Calculated properties

Cr3VSi4 [R3] by LAK (remark: doubtful: it includes the strain energy of another functional's geometry) -> formation energy from the elements -0.01 eV/atom